Relaxed structures from a DFT study of interstitial Li at the P core of the Lomer edge dislocation in GaP (F-43m)

They can include metastable forms and reference structures, such as a clean host or a free molecule. Learned potentials proposed many of the starting structures, and made any amorphous part.

The defect in the dipole's cell (Ga280LiP280, charge -1), relaxed in r2SCAN:
561
Lattice="19.1433 -19.3605 -1.9294 19.1434 19.3605 1.9258 0 0 15.4207" pbc="T T T"
Ga 19.191 -17.276 0.01
P 21.204 -15.908 0.002
P 17.416 -15.811 0.017
Ga 19.662 -11.759 0.002
Ga 23.491 -11.807 0
Ga 15.907 -11.666 0
Ga 12.141 -11.509 -0.003
P 25.488 -10.467 -0.001
P 21.598 -10.381 0
P 10.204 -10.252 0
P 14.073 -10.26 -0.001
P 17.82 -10.331 0
Ga 8.291 -6.413 0
Ga 12.118 -6.412 -0.001
Ga 15.873 -6.307 -0.001
Ga 19.598 -6.215 -0.001
Ga 23.454 -6.207 -0.001
Ga 27.378 -6.156 -0.002
Ga 31.294 -6.161 -0.002
P 10.204 -5.159 0
P 6.455 -5.022 0
P 13.955 -5.022 0
P 17.659 -4.839 -0.001
P 21.475 -4.824 -0.001
P 25.362 -4.783 -0.002
P 33.327 -4.796 -0.002
P 29.341 -4.708 -0.002
Ga 8.999 -1.192 0
Ga 11.418 -1.193 0
Li 33.137 -1.247 -0.002
Ga 30.429 -1.082 -0.002
Ga 27.939 -1.029 -0.002
Ga 5.339 -0.791 0.001
Ga 15.086 -0.79 -0.001
Ga 1.51 -0.711 0.001
Ga 18.94 -0.703 -0.001
Ga 22.881 -0.58 -0.001
Ga 35.946 -0.538 -0.002
P 18.778 -18.642 1.921
Ga 17.603 -14.477 1.943
Ga 21.4 -14.546 1.931
P 23.408 -13.202 1.929
P 19.558 -13.118 1.936
P 15.836 -12.986 1.931
Ga 10.204 -8.962 1.927
Ga 14.065 -8.966 1.926
Ga 17.824 -8.991 1.928
Ga 21.6 -8.993 1.928
Ga 25.477 -9.038 1.928
P 8.269 -7.702 1.928
P 12.139 -7.701 1.927
P 15.945 -7.623 1.927
P 19.691 -7.586 1.927
P 23.532 -7.614 1.927
P 27.409 -7.59 1.93
Ga 10.205 -3.88 1.927
Ga 6.573 -3.715 1.928
Ga 13.839 -3.714 1.928
Ga 17.472 -3.479 1.926
Ga 21.308 -3.435 1.92
Ga 25.233 -3.367 1.913
Ga 33.449 -3.417 1.946
P 8.448 -2.428 1.927
P 11.963 -2.43 1.928
P 4.913 -2.127 1.927
P 15.498 -2.128 1.926
P 19.29 -2.061 1.923
P 23.162 -2.014 1.906
P 35.531 -2.003 1.892
Ga 7.864 1.831 1.929
Ga 12.553 1.829 1.928
Ga 3.896 2.017 1.931
Ga 16.523 2.014 1.927
Ga 20.378 2.07 1.92
Ga 24.102 2.15 1.859
Ga 34.605 2.181 1.912
Ga 27.655 2.574 1.924
Ga 31.02 2.559 1.913
P 10.206 2.98 1.929
P 5.996 3.33 1.929
P 14.418 3.328 1.928
P 18.359 3.446 1.928
P 22.149 3.539 1.939
P 25.721 3.785 1.936
P 32.955 3.777 1.932
P 29.345 4.094 1.92
Ga 8.264 7.406 1.929
Ga 12.142 7.405 1.928
Ga 16.062 7.55 1.928
Ga 19.892 7.597 1.929
Ga 23.643 7.694 1.926
Ga 27.41 7.852 1.924
P 10.203 8.868 1.928
P 14.063 8.892 1.928
P 17.955 8.977 1.929
P 21.73 9.031 1.927
P 25.477 9.101 1.926
Ga 16.103 13.143 1.927
Ga 19.957 13.143 1.927
Ga 23.681 13.053 1.926
P 18.076 14.534 1.927
P 21.894 14.522 1.927
Ga 29.322 -3.38 2.035
P 27.238 -2.044 1.998
P 31.449 -2.035 1.975
P 21.474 -4.82 3.849
P 25.357 -4.778 3.849
Ga 18.958 -0.711 3.85
Ga 22.856 -0.665 3.841
Ga 35.842 -0.659 3.842
Ga 26.794 -0.582 3.836
Ga 31.887 -0.581 3.833
P 20.779 0.717 3.846
P 24.661 0.808 3.816
P 34.035 0.808 3.824
P 28.223 1.297 3.849
P 30.463 1.298 3.849
Ga 29.346 5.357 3.839
Ga 18.247 15.925 3.843
P 20.264 17.301 3.85
Ga 19.157 -17.299 3.852
P 17.358 -15.861 3.852
P 21.176 -15.921 3.853
Ga 19.66 -11.759 3.861
Ga 23.488 -11.809 3.856
Ga 15.905 -11.663 3.856
Ga 12.139 -11.506 3.854
P 25.487 -10.469 3.856
P 21.596 -10.382 3.857
P 14.071 -10.257 3.855
P 17.819 -10.33 3.857
P 10.203 -10.249 3.856
Ga 8.292 -6.412 3.855
Ga 12.118 -6.411 3.854
Ga 15.872 -6.307 3.854
Ga 19.598 -6.213 3.852
Ga 23.452 -6.206 3.854
Ga 27.355 -6.175 3.875
Ga 31.322 -6.183 3.876
P 10.204 -5.159 3.855
P 6.455 -5.021 3.856
P 13.954 -5.022 3.855
P 17.658 -4.838 3.854
P 29.346 -4.779 3.929
P 33.335 -4.793 3.872
Ga 8.995 -1.189 3.855
Ga 11.417 -1.19 3.855
Ga 5.319 -0.79 3.855
Ga 15.095 -0.79 3.853
Ga 1.458 -0.709 3.853
P 7.422 0.513 3.855
P 12.989 0.512 3.854
P 3.514 0.667 3.854
P 16.898 0.666 3.852
Ga 10.205 4.444 3.857
Ga 6.15 4.711 3.857
Ga 14.261 4.71 3.856
Ga 18.158 4.808 3.856
Ga 21.955 4.873 3.863
Ga 25.648 5.101 3.852
Ga 33.039 5.1 3.85
P 8.246 5.962 3.857
P 12.164 5.961 3.856
P 16.147 6.156 3.856
P 19.999 6.237 3.862
P 23.711 6.378 3.859
P 27.416 6.572 3.853
P 31.276 6.573 3.853
Ga 10.199 10.308 3.859
Ga 14.071 10.319 3.857
Ga 17.954 10.363 3.857
Ga 21.728 10.369 3.855
Ga 25.487 10.393 3.853
P 16.019 11.743 3.857
P 23.607 11.738 3.854
P 12.139 11.769 3.86
P 19.86 11.775 3.855
Ga 22.084 15.88 3.855
P 18.777 -18.645 5.782
Ga 21.386 -14.556 5.781
Ga 17.576 -14.506 5.782
P 23.398 -13.21 5.78
P 19.538 -13.136 5.781
P 15.831 -12.99 5.782
Ga 10.204 -8.959 5.783
Ga 14.064 -8.964 5.782
Ga 17.824 -8.988 5.782
Ga 21.6 -8.99 5.782
Ga 25.472 -9.045 5.788
P 8.27 -7.699 5.783
P 12.139 -7.699 5.783
P 15.944 -7.621 5.783
P 19.691 -7.584 5.781
P 23.532 -7.614 5.782
P 27.403 -7.601 5.795
Ga 10.205 -3.88 5.783
Ga 6.573 -3.713 5.783
Ga 13.838 -3.713 5.783
Ga 17.47 -3.48 5.781
Ga 21.295 -3.448 5.779
Ga 25.226 -3.379 5.777
Ga 33.468 -3.368 5.785
Ga 29.339 -3.249 5.785
P 8.449 -2.427 5.783
P 11.961 -2.428 5.783
P 4.913 -2.127 5.783
P 15.498 -2.128 5.782
P 19.29 -2.063 5.78
P 23.153 -2.029 5.777
P 35.545 -2.027 5.775
P 27.153 -1.934 5.777
P 31.538 -1.933 5.776
Ga 7.854 1.829 5.783
Ga 12.559 1.827 5.782
Ga 3.877 2.012 5.783
Ga 16.536 2.01 5.781
Ga 20.4 2.057 5.777
Ga 24.183 2.109 5.762
Ga 34.515 2.117 5.768
Ga 27.695 2.574 5.779
Ga 30.997 2.574 5.779
P 10.205 2.976 5.782
P 5.984 3.325 5.782
P 14.427 3.325 5.782
P 18.379 3.438 5.781
P 22.197 3.496 5.779
P 25.754 3.776 5.78
P 32.938 3.776 5.779
P 29.347 4.12 5.777
Ga 8.263 7.404 5.785
Ga 12.144 7.403 5.784
Ga 16.065 7.548 5.784
Ga 19.894 7.596 5.788
Ga 23.644 7.698 5.784
Ga 27.411 7.853 5.78
P 10.204 8.864 5.785
P 14.065 8.89 5.785
P 17.957 8.976 5.786
P 21.731 9.032 5.784
P 25.479 9.103 5.782
Ga 16.107 13.147 5.784
Ga 19.955 13.149 5.779
Ga 23.682 13.053 5.781
P 18.077 14.546 5.775
P 21.895 14.523 5.782
Ga 19.156 -17.3 7.712
P 17.358 -15.861 7.711
P 21.176 -15.921 7.709
Ga 19.659 -11.76 7.702
Ga 23.484 -11.815 7.706
Ga 15.905 -11.663 7.708
Ga 12.139 -11.506 7.711
P 25.481 -10.48 7.707
P 21.595 -10.383 7.705
P 14.071 -10.257 7.709
P 17.819 -10.33 7.708
P 10.203 -10.25 7.709
Ga 8.292 -6.412 7.711
Ga 12.118 -6.411 7.711
Ga 15.872 -6.306 7.71
Ga 19.596 -6.215 7.709
Ga 23.452 -6.209 7.709
Ga 27.37 -6.145 7.709
Ga 31.318 -6.143 7.708
P 10.204 -5.158 7.711
P 6.456 -5.021 7.711
P 13.954 -5.021 7.71
P 17.659 -4.837 7.71
P 21.473 -4.823 7.709
P 25.357 -4.776 7.709
P 33.337 -4.775 7.708
P 29.346 -4.678 7.708
Ga 8.995 -1.189 7.71
Ga 11.417 -1.189 7.711
Ga 5.317 -0.79 7.711
Ga 15.095 -0.791 7.71
Ga 1.457 -0.711 7.711
Ga 18.956 -0.714 7.71
Ga 22.844 -0.671 7.709
Ga 35.855 -0.665 7.708
Ga 26.783 -0.584 7.709
Ga 31.907 -0.579 7.708
P 7.421 0.513 7.71
P 12.99 0.512 7.71
P 3.511 0.665 7.711
P 16.9 0.665 7.709
P 20.779 0.714 7.709
P 24.664 0.789 7.709
P 34.033 0.791 7.708
P 28.225 1.293 7.709
P 30.466 1.295 7.709
Ga 10.204 4.441 7.71
Ga 6.144 4.707 7.71
Ga 14.267 4.706 7.71
Ga 18.168 4.802 7.709
Ga 21.979 4.848 7.709
Ga 25.655 5.092 7.709
Ga 33.037 5.094 7.708
Ga 29.346 5.363 7.709
P 8.242 5.956 7.71
P 12.167 5.956 7.71
P 16.156 6.149 7.709
P 20.016 6.222 7.709
P 23.719 6.371 7.709
P 27.415 6.573 7.709
P 31.278 6.573 7.708
Ga 10.201 10.303 7.715
Ga 14.079 10.313 7.717
Ga 17.954 10.366 7.711
Ga 21.727 10.374 7.708
Ga 25.488 10.396 7.709
P 16.021 11.745 7.712
P 23.608 11.74 7.709
P 12.147 11.757 7.727
P 19.859 11.78 7.708
Ga 18.26 15.916 7.708
Ga 22.085 15.881 7.709
P 20.265 17.299 7.707
P 18.778 -18.642 9.643
Ga 17.602 -14.477 9.621
Ga 21.399 -14.548 9.632
P 23.406 -13.205 9.635
P 19.557 -13.119 9.628
P 15.836 -12.986 9.634
Ga 10.204 -8.962 9.639
Ga 14.065 -8.966 9.638
Ga 17.824 -8.991 9.637
Ga 21.598 -8.994 9.634
Ga 25.472 -9.046 9.628
P 8.269 -7.702 9.638
P 12.139 -7.702 9.638
P 15.945 -7.623 9.637
P 19.691 -7.585 9.637
P 23.53 -7.616 9.635
P 27.403 -7.602 9.621
Ga 10.205 -3.88 9.638
Ga 6.573 -3.713 9.638
Ga 13.838 -3.713 9.638
Ga 17.47 -3.48 9.638
Ga 21.295 -3.448 9.64
Ga 25.226 -3.379 9.64
Ga 33.468 -3.369 9.631
Ga 29.339 -3.249 9.632
P 8.449 -2.427 9.638
P 11.962 -2.428 9.638
P 4.913 -2.127 9.639
P 15.498 -2.128 9.638
P 19.29 -2.063 9.639
P 23.153 -2.029 9.641
P 35.545 -2.027 9.641
P 27.153 -1.934 9.64
P 31.538 -1.933 9.641
Ga 7.854 1.828 9.638
Ga 12.559 1.827 9.638
Ga 3.877 2.012 9.639
Ga 16.537 2.01 9.638
Ga 20.4 2.057 9.642
Ga 34.514 2.118 9.647
Ga 27.695 2.574 9.639
Ga 30.997 2.573 9.639
P 10.205 2.976 9.638
P 5.983 3.325 9.638
P 14.428 3.325 9.638
P 18.379 3.438 9.638
P 22.197 3.496 9.64
P 25.754 3.776 9.638
P 32.938 3.776 9.637
P 29.347 4.12 9.64
Ga 8.262 7.399 9.637
Ga 12.145 7.399 9.637
Ga 16.07 7.542 9.636
Ga 19.896 7.596 9.631
Ga 23.644 7.699 9.634
Ga 27.411 7.853 9.638
P 10.204 8.857 9.637
P 14.072 8.879 9.637
P 17.959 8.975 9.634
P 21.73 9.034 9.634
P 25.479 9.103 9.636
Ga 19.957 13.146 9.637
Ga 23.682 13.054 9.637
Ga 16.102 13.153 9.638
P 18.08 14.54 9.637
P 21.894 14.524 9.637
Ga 24.183 2.109 9.656
P 17.416 -15.812 11.546
Ga 27.355 -6.176 11.542
Ga 31.322 -6.184 11.54
P 29.346 -4.779 11.488
P 33.335 -4.794 11.544
P 12.147 11.757 11.548
Ga 19.191 -17.276 11.554
P 21.203 -15.909 11.561
Ga 19.662 -11.759 11.561
Ga 23.49 -11.808 11.562
Ga 15.907 -11.666 11.565
Ga 12.141 -11.508 11.568
P 25.488 -10.468 11.562
P 21.597 -10.382 11.562
P 10.204 -10.252 11.566
P 14.073 -10.26 11.565
P 17.82 -10.331 11.564
Ga 8.292 -6.413 11.566
Ga 12.118 -6.412 11.565
Ga 15.873 -6.307 11.565
Ga 19.598 -6.214 11.566
Ga 23.452 -6.208 11.563
P 10.204 -5.159 11.565
P 6.455 -5.022 11.565
P 13.955 -5.023 11.565
P 17.659 -4.838 11.565
P 21.474 -4.821 11.57
P 25.357 -4.78 11.567
Ga 8.995 -1.189 11.566
Ga 11.417 -1.189 11.566
Ga 5.319 -0.79 11.567
Ga 15.095 -0.79 11.566
Ga 1.458 -0.709 11.569
Ga 18.958 -0.711 11.569
Ga 22.856 -0.665 11.577
Ga 35.842 -0.659 11.574
Ga 26.793 -0.582 11.581
Ga 31.887 -0.581 11.584
P 7.422 0.513 11.567
P 12.989 0.512 11.566
P 3.514 0.667 11.568
P 16.898 0.666 11.567
P 20.779 0.717 11.572
P 24.661 0.808 11.602
P 34.035 0.808 11.591
P 28.223 1.297 11.569
P 30.463 1.298 11.568
Ga 10.205 4.442 11.564
Ga 6.149 4.71 11.564
Ga 14.262 4.708 11.565
Ga 18.159 4.807 11.564
Ga 21.955 4.873 11.556
Ga 25.648 5.101 11.565
Ga 33.039 5.099 11.567
Ga 29.346 5.357 11.578
P 8.245 5.958 11.565
P 12.165 5.958 11.565
P 16.15 6.153 11.565
P 19.999 6.237 11.557
P 23.711 6.378 11.558
P 27.416 6.572 11.564
P 31.276 6.573 11.564
Ga 10.201 10.303 11.56
Ga 14.079 10.312 11.557
Ga 17.956 10.363 11.562
Ga 21.728 10.37 11.564
Ga 25.487 10.393 11.565
P 16.022 11.743 11.562
P 23.607 11.738 11.564
P 19.86 11.778 11.566
Ga 18.261 15.915 11.566
Ga 22.085 15.881 11.565
P 20.265 17.299 11.566
Ga 29.323 -3.38 13.382
P 27.238 -2.045 13.419
P 31.449 -2.035 13.441
P 18.871 -18.614 13.492
Ga 17.604 -14.478 13.492
Ga 21.403 -14.545 13.492
P 23.41 -13.201 13.492
P 19.56 -13.118 13.492
P 15.836 -12.989 13.493
Ga 10.204 -8.962 13.493
Ga 14.066 -8.967 13.493
Ga 17.825 -8.992 13.492
Ga 21.6 -8.993 13.492
Ga 25.478 -9.038 13.491
P 8.269 -7.702 13.493
P 12.139 -7.702 13.493
P 15.946 -7.623 13.493
P 19.691 -7.587 13.492
P 23.532 -7.614 13.491
P 27.409 -7.59 13.487
Ga 10.205 -3.881 13.493
Ga 6.572 -3.715 13.492
Ga 13.839 -3.715 13.492
Ga 17.473 -3.479 13.493
Ga 21.308 -3.435 13.498
Ga 25.232 -3.368 13.504
Ga 33.449 -3.419 13.471
P 8.448 -2.428 13.493
P 11.963 -2.43 13.492
P 4.913 -2.128 13.495
P 15.498 -2.128 13.493
P 19.29 -2.061 13.496
P 23.162 -2.015 13.512
P 35.53 -2.003 13.524
Ga 7.863 1.83 13.493
Ga 12.553 1.829 13.493
Ga 3.896 2.016 13.492
Ga 16.523 2.014 13.493
Ga 20.379 2.069 13.499
Ga 34.605 2.18 13.503
Ga 27.655 2.574 13.493
Ga 31.02 2.559 13.504
P 10.206 2.978 13.493
P 5.996 3.329 13.493
P 14.418 3.327 13.493
P 18.36 3.446 13.492
P 22.149 3.538 13.48
P 25.722 3.785 13.482
P 32.956 3.777 13.485
P 29.346 4.094 13.497
Ga 8.264 7.405 13.491
Ga 12.143 7.404 13.491
Ga 16.063 7.549 13.492
Ga 19.892 7.597 13.489
Ga 23.643 7.694 13.492
Ga 27.41 7.852 13.493
P 10.204 8.865 13.491
P 14.064 8.891 13.491
P 17.955 8.977 13.491
P 21.731 9.031 13.491
P 25.477 9.101 13.492
Ga 16.108 13.145 13.491
Ga 19.955 13.148 13.495
Ga 23.682 13.052 13.492
P 18.077 14.545 13.499
P 21.895 14.522 13.492
Ga 24.103 2.15 13.56
P 7.434 0.515 15.421
P 12.983 0.513 15.421
P 3.546 0.671 15.422
P 16.883 0.669 15.42
P 20.749 0.723 15.42
P 24.652 0.876 15.42
P 34.171 0.941 15.418
P 28.191 1.325 15.419
P 30.451 1.301 15.419
Ga 10.205 4.444 15.421
Ga 6.152 4.712 15.421
Ga 14.259 4.71 15.42
Ga 18.154 4.81 15.42
Ga 21.95 4.874 15.42
Ga 25.652 5.092 15.419
Ga 33.041 5.091 15.419
Ga 29.345 5.352 15.419
P 8.247 5.963 15.421
P 12.163 5.962 15.421
P 16.144 6.157 15.42
P 19.995 6.24 15.42
P 23.713 6.373 15.419
P 27.416 6.569 15.419
P 31.277 6.567 15.419
Ga 10.199 10.308 15.417
Ga 14.07 10.319 15.419
Ga 17.954 10.363 15.42
Ga 21.728 10.368 15.419
Ga 25.486 10.393 15.419
P 16.019 11.743 15.419
P 23.606 11.738 15.419
P 12.139 11.768 15.417
P 19.86 11.775 15.42
Ga 18.246 15.925 15.432
Ga 22.083 15.879 15.419
P 20.264 17.301 15.424
